First-principles data

Calculations on gaseous Ga(allyl)Me2 (name: (allyl)dimethylgallium) with ωB97M-V without VV10//ωB97X-D3(BJ) yield a dipole moment of 0.44 D.